Task: estimate the r2SCAN+U result for Rb2NaMnBr6 (I4/m).
Answer: magnetic moment per atom 0.40 μB per atom

Task: estimate the r2SCAN+rVV10 result for europous bromide (#62).
Answer: magnetic moment per atom 2.33 μB per atom

Task: estimate the r²SCAN result for Th3Ir3Pd2 (Cmcm).
Answer: magnetic moment per atom 0.00 μB per atom

Q: What does GGA-PBE give for HoCoIn5 (P4/mmm) (remark: 4f moments left out)?
A: The magnetic moment per atom is 0.00 μB per atom.

Task: estimate the r²SCAN result for the Sc-Co compound ScCo₃ (#221).
Answer: magnetic moment per atom 0.94 μB per atom

Q: What does r²SCAN give for elpasolite Cl₆Cs₂NaYb?
A: The magnetic moment per atom is 0.00 μB per atom.

Task: estimate the r2SCAN+rVV10 result for CsRbO (P21/m).
Answer: magnetic moment per atom 0.00 μB per atom

Q: What does GGA-PBE give for the Ti-Ni-Cu compound Ti₂NiCu (#51)?
A: The magnetic moment per atom is 0.00 μB per atom.

Q: What does r2SCAN+rVV10 give for RbS₅SbY₂ (#36)?
A: The magnetic moment per atom is 0.00 μB per atom.

Task: estimate the r²SCAN result for Mn2Co3NiGe2 (I-42d).
Answer: magnetic moment per atom 1.38 μB per atom

Q: What does r2SCAN+U give for Cs₃FeO₅P (#40)?
A: The magnetic moment per atom is 0.00 μB per atom.

Task: estimate the r²SCAN result for the magnesium cobalt nickel silicide Mg₄CoNi₃Si₄ (#6).
Answer: magnetic moment per atom 0.00 μB per atom

Q: What does r²SCAN give for BBa₂InSe₅ (#25)?
A: The magnetic moment per atom is 0.00 μB per atom.

Task: estimate the HSEsol result for the cesium lithium mercury chloride CsLiHgCl₄ (#23).
Answer: magnetic moment per atom 0.00 μB per atom

Q: What does r2SCAN+rVV10 give for IrTe2Cl (P21/m)?
A: The magnetic moment per atom is 0.00 μB per atom.

Task: estimate the GGA-PBE result for the hafnium molybdenum germanide Hf₂Mo₃Ge₄ (#14).
Answer: magnetic moment per atom 0.00 μB per atom

Q: What does r2SCAN+D4 give for BiI₃Se₃Y₂ (#59)?
A: The magnetic moment per atom is 0.00 μB per atom.

Task: estimate the r²SCAN result for the sodium titanium oxide Na₃Ti₄O₉ (#12).
Answer: magnetic moment per atom 0.00 μB per atom

Q: What does r2SCANh give for NaLi3O2 (Ibam)?
A: The magnetic moment per atom is 0.00 μB per atom.

Q: What does r²SCAN give for EuO₄SiSr (#63) (remark: the magnetic order is undecided)?
A: The magnetic moment per atom is 1.00 μB per atom.

Task: estimate the HSE result for molybdenum(III) fluoride (#62).
Answer: magnetic moment per atom 0.00 μB per atom

Task: estimate the optB86b-vdW result for the tin iridium telluride SnIr₄Te₇ (#146).
Answer: magnetic moment per atom 0.00 μB per atom

Task: estimate the r²SCAN result for simple hexagonal elemental tin.
Answer: magnetic moment per atom 0.00 μB per atom

Task: estimate the GGA-PBE result for the molybdenum nickel arsenide MoNiAs (#62).
Answer: magnetic moment per atom 0.00 μB per atom